r²SCAN+rVV10 run on lead neptunium sulfide (Pb2NpS4) [Pbam] finished: c-axis electron effective mass = 3.4 m0, electron m* (∥ b) = 4.8 m0, conduction-band effective mass along a = 9.1 m0
DFT (r2SCAN) run on bismuth gold fluoride (BiAuF6) [P4_12_12] finished: conduction-band effective mass parallel to the ab plane = 27 m0, c-axis electron effective mass = 41 m0
r²SCAN+U run on MnNa2Si2O6 [Pnnm] finished: electron m* (∥ b) = 0.46 m0, conduction-band effective mass along a = 0.46 m0, c-axis electron effective mass = 0.47 m0
DFT (r2SCAN) run on potassium aluminum titanium oxide (KAlTiO4) [P31c] finished: conduction-band effective mass parallel to the ab plane = 1.2 m0, c-axis electron effective mass = 0.76 m0
r²SCAN+U run on Y2MnO8As [I-4m2] finished: conduction-band effective mass parallel to the ab plane = 17 m0, c-axis electron effective mass = 6.3 m0
DFT (r2SCAN) run on silver vanadium oxide (Ag2V2O7) [C2/m] finished: effective mass of electrons at an angle of 2° to the normal of the ab plane = 1.0 m0, conduction-band effective mass at 2° from the a axis = 13 m0, electron m* (∥ b) = 14 m0
r²SCAN+rVV10 run on RuKH2Cl8 [P-1] finished: effective mass of electrons at an angle of 12° to [1−11] = 20 m0, effective mass of electrons at an angle of 22° to [110] = 32 m0, effective mass of electrons at an angle of 19° to [011] = 38 m0
r²SCAN+rVV10 run on C14H10Br2Cu2N4 [P2_1/c] finished: effective mass of electrons at an angle of 14° to the normal of the ab plane = 0.96 m0, conduction-band effective mass at 14° from the a axis = 3.9 m0, electron m* (∥ b) = 12 m0
r²SCAN+rVV10 run on K2Bi2SnSe6 [P-31m] finished: conduction-band effective mass parallel to the ab plane = 0.49 m0, c-axis electron effective mass = 8.0 m0
r²SCAN+rVV10 run on K3Cu3Nb2Se8 [C2/c] finished: electron m* (∥ b) = 2.0 m0, effective mass of electrons at an angle of 20° to [101] = 6.2 m0, effective mass of electrons at an angle of 11° to [10−1] = 20 m0
r²SCAN+rVV10 run on ordered Hg0.5Cd0.5Te [Pnma] finished: electron m* (∥ b) = 0.11 m0, conduction-band effective mass along a = 0.18 m0, c-axis electron effective mass = 0.24 m0
r²SCAN+U run on sodium iron aluminum oxide (Na4Fe3AlO8) [P1] finished: conduction-band effective mass along a = 15 m0